DFT results

## SnGeSSe (space group R3m), (11-20) surface, 6.0 Å film
HSE06@PBE results
ionization energy: 5.25 eV

## Mo2S3Se (space group Cm, no. 8), two-dimensional structure, thickness of 2 layers
HSE06@PBE results
remark: doubtful
ionization energy: 5.11 eV

## WMo2S6 (space group Cm, no. 8), two-dimensional structure, thickness of 4 layers
PBE+D3(BJ) results
remark: doubtful
ionization energy: 5.04 eV

## lithium zirconium nitride(10-11) (space group P-3m1, no. 164), 7.5 Å slab
HSE06@PBE results
ionization energy: 4.10 eV

## BaCdPF(100) (space group P4/nmm, no. 129), 4.3 Å slab
DFT-PBEsol results
ionization energy: 3.76 eV

## rocksalt lithium chloride(001), 7.6 Å slab
revTPSS results
ionization energy: 7.08 eV

## 6H-zinc(II) sulfide(10-10), 4.3 Å slab
revPBE+D3 results
ionization energy: 4.49 eV
lab value: ZnS (phase not stated): ionisation energy = 7.5 eV (photothreshold)

## CuGaAsCl(010) (space group Cc, no. 9), 7.9 Å slab
PBE+D4 results
ionization energy: 4.80 eV

## ZrGeTe4(110) (space group Cmc21, no. 36), 11.5 Å slab
HSE06@PBE results
ionization energy: 4.96 eV

## K2BrI(110) (space group P4/mmm, no. 123), 5.9 Å slab
DFT-PBE results
ionization energy: 5.28 eV

## GaAl2Sb3 (space group Imm2), (100) surface, 8.7 Å film
DFT-PBEsol results
ionization energy: 4.77 eV

## MnC2O6 (space group P21/c, no. 14), two-dimensional structure, thickness of 2 layers
r2SCAN+rVV10 results
ionization energy: 8.86 eV